DFT results

crystal	system	method	remark	adsorption energy (negative if bound) [eV]
CH3 adsorbed on Si-terminated tetragonal MoSi2(112) precovered with 16.9 Si per nm²	1.24 nm² cell	optB88-vdW//rev-vdW-DF2	the same calculation in rev-vdW-DF2 missed its lab check on clean surfaces; the surface itself rearranges; the layer rearranges into a lower form than its reference; the layer has a lower arrangement that the search missed	-2.98
CF4 adsorbate on hydroxylated rutile SnO2(110) with surface densities of 4.7 nm⁻² terminal OH and 4.7 nm⁻² bridging OH	molecularly adsorbed at 0.78 per nm²	HSE06-D3//r2SCAN+rVV10	not checked against measurements; depends on the slab's thickness	-0.18